Q: What does HSE03+SOC give for a (0001) slab of Rh$_{2}$Pt (P-3m1) (film thickness 6.6 Å)?
A: The E$_{vac}$ − E$_{F}$ is 5.06 eV.

Task: estimate the hybrid DFT (HSE06) result for a (101) slab of TiNb$_{2}$ (I4/mmm) (film thickness 12.4 Å).
Answer: E$_{vac}$ − E$_{F}$ 3.53 eV

Q: What does hybrid DFT (HSE06) give for a (11-20) slab of Ta$_{4}$CN$_{3}$ (P-6m2) (film thickness 5.9 Å)?
A: The E$_{vac}$ − E$_{F}$ is 4.48 eV.

Q: What does hybrid DFT (HSE06) give for a (10-10) slab of Sc$_{4}$PtNi$_{2}$Au (R-3m) (film thickness 5.3 Å)?
A: The E$_{vac}$ − E$_{F}$ is 3.34 eV.

Q: What does DFT (r2SCAN) give for a slab model of the (110) surface of Y$_{3}$Pt$_{2}$Ni (~12 Å slab cut parallel to the {110} planes of the cubic parent structure)?
A: The E$_{vac}$ − E$_{F}$ is 3.25 eV.

Task: estimate the DFT (PBEsol) result for the (100) surface of Y2Sb (P4/nmm) (4.4 Å film).
Answer: E$_{vac}$ − E$_{F}$ 3.24 eV

Task: estimate the LDA+SOC result for a slab model of the (100) surface of Mg$_{2}$LaZn$_{2}$ (thickness ≈ 9 Å, indices referred to the ordered cell, Ce substituted for the outermost La).
Answer: E$_{vac}$ − E$_{F}$ 3.61 eV

Task: estimate the DFT (PBEsol) result for the (010) surface of RuCo4Ni (Amm2) (3.8 Å film).
Answer: E$_{vac}$ − E$_{F}$ 4.58 eV

Q: What does DFT (LDA) give for a (110) slab of MgZrPdCu (F-43m) (film thickness 11.3 Å)?
A: The E$_{vac}$ − E$_{F}$ is 3.96 eV.

Q: What does hybrid DFT (HSE06) give for a (10-10) slab of Rh$_{2}$NiIn$_{3}$ (P-3m1) (film thickness 3.9 Å)?
A: The E$_{vac}$ − E$_{F}$ is 4.00 eV.

Task: estimate the DFT (LDA) result for the (100) surface of LaTiAlGe2 (I-4m2) (8.1 Å film).
Answer: E$_{vac}$ − E$_{F}$ 4.05 eV

Task: estimate the DFT (r2SCAN) result for a (110) slab of RuNi$_{4}$Al$_{5}$ (P4/m) (film thickness 13.6 Å).
Answer: E$_{vac}$ − E$_{F}$ 4.05 eV

Task: estimate the hybrid DFT (HSE06) result for a (010) slab of FePt$_{3}$Ga (C2/c) (film thickness 21.7 Å).
Answer: E$_{vac}$ − E$_{F}$ 5.12 eV

Q: What does DFT (PBEsol) give for the (11-20) surface of V3Mo2 (R-3m) (8.5 Å film)?
A: The E$_{vac}$ − E$_{F}$ is 4.71 eV.

Task: estimate the DFT (r2SCAN) result for a (11-20) slab of Ba$_{2}$Pd$_{6}$SiAs (R-3m) (film thickness 10.0 Å).
Answer: E$_{vac}$ − E$_{F}$ 3.75 eV

Q: What does DFT (PBEsol) give for a (110) slab of Ti$_{4}$IrCu (P4/mmm) (film thickness 6.4 Å)?
A: The E$_{vac}$ − E$_{F}$ is 4.07 eV.

Q: What does hybrid DFT (HSE06) give for a (110) slab of fluorite protactinium dioxide (film thickness 9.5 Å)?
A: The E$_{vac}$ − E$_{F}$ is 2.36 eV.

Task: estimate the DFT (r2SCAN) result for a (110) film of VMnAl2 (about 12 Å thick, with Si for the outermost Al) (remark: doubtful).
Answer: E$_{vac}$ − E$_{F}$ 4.28 eV

Task: estimate the hybrid DFT (HSE06) result for a (101) slab of La$_{5}$Zn$_{4}$Al (P4/mmm) (film thickness 10.9 Å).
Answer: E$_{vac}$ − E$_{F}$ 3.06 eV

Task: estimate the rVV10 result for a 2D sheet of SbSe$_{2}$ (P-3m1) (2-layer slab).
Answer: E$_{vac}$ − E$_{F}$ 5.60 eV

Task: estimate the DFT (r2SCAN) result for a (0001) slab of Rh$_{4}$NiSi$_{2}$ (R-3m) (film thickness 13.1 Å).
Answer: E$_{vac}$ − E$_{F}$ 4.41 eV

Q: What does DFT (PBEsol) give for a (101) slab of Ca$_{5}$Zn$_{4}$Ga (P4/mmm) (film thickness 14.2 Å)?
A: The E$_{vac}$ − E$_{F}$ is 3.24 eV.

Task: estimate the optB86b-vdW result for a (110) slab of HgTl (Pm-3m) (film thickness 13.3 Å) (remark: doubtful).
Answer: E$_{vac}$ − E$_{F}$ 3.81 eV

Q: What does hybrid DFT (HSE06) give for a slab model of the (100) surface of BaAg$_{2}$Ge$_{2}$ (ca. 9 Å thick, outermost silver exchanged for copper)?
A: The E$_{vac}$ − E$_{F}$ is 3.45 eV.